DFT results

amorphous InGaZnO4 of low density (5.24 g/cm³), Zn atom (bonded to 4 O at 1.90 to 2.08 Å), defect-free, quenched sample 7 | LAK on r2SCAN geometries (remark: such values missed their lab check; a learned potential made the glass; the sign means little, as η is near 1) | ⁶⁷Zn quadrupole coupling C_Q (eQV_zz/h): -20.3 MHz
amorphous In-Ga-Zn-O (In:Ga:Zn = 1:3:2), Zn atom (bonded to 4 O; 2.73 Å from the defect) at interstitial H (charge -1; as a hydroxyl; nearest metals Ga at 2.4 Å, Zn at 2.5 Å, Zn at 2.5 Å, Zn at 2.7 Å and Ga at 2.7 Å) | HSE06 on r2SCAN geometries (remark: such values missed their lab check; a learned potential made the glass; metals trap two of the electrons, and in HSE06 such forms are almost never as stable as charge +1; includes a lasting rearrangement of the glass) | ⁶⁷Zn quadrupole coupling C_Q (eQV_zz/h): -34.9 MHz
a-In-Zn-O (cation ratio In:Zn = 1:1), Zn atom (bonded to 4 O at 1.93 to 2.01 Å) (the lower in coupling of 2 such), defect-free, melt-quenched sample 2 | r2SCAN (remark: such values missed their lab check; a learned potential made the glass) | ⁶⁷Zn quadrupole coupling C_Q (eQV_zz/h): 12.6 MHz | electric field gradient asymmetry parameter: 0.50
a-Ga-Zn-O (cation ratio Ga:Zn = 1:5), Zn atom (bonded to 4 O; 3.24 Å from the defect) at interstitial H (charge +1; as a hydroxyl; nearest metals Zn at 2.3 Å, Zn at 2.4 Å, Zn at 2.5 Å, Zn at 2.7 Å and Zn at 3.0 Å) | r2SCAN (remark: such values missed their lab check; a learned potential made the glass) | ⁶⁷Zn quadrupole coupling C_Q (eQV_zz/h): 18.2 MHz | electric field gradient asymmetry parameter: 0.36
amorphous In-Ga-Zn-O (In:Ga:Zn = 2:3:1), Zn atom (bonded to 4 O; to 5 O without the defect; 3.86 Å from the defect) at interstitial H (charge -1; as H on metal; nearest metals Ga at 1.5 Å, Ga at 1.9 Å, Ga at 3.1 Å, Ga at 3.6 Å and In at 3.8 Å) | HSE06 on r2SCAN geometries (remark: such values missed their lab check; a learned potential made the glass; usually not the lowest form at this charge; includes a lasting rearrangement of the glass) | ⁶⁷Zn quadrupole coupling C_Q (eQV_zz/h): -27.0 MHz
amorphous In-Zn oxide (In:Zn = 1:3), Zn atom (bonded to 4 O; 2.68 Å from the defect) at interstitial H (charge +1; as a hydroxyl; nearest metals Zn at 2.3 Å, In at 2.5 Å, Zn at 2.7 Å, Zn at 2.7 Å and Zn at 2.8 Å) | r2SCAN (remark: such values missed their lab check; a learned potential made the glass; includes a lasting rearrangement of the glass) | ⁶⁷Zn quadrupole coupling C_Q (eQV_zz/h): 45.6 MHz | electric field gradient asymmetry parameter: 0.21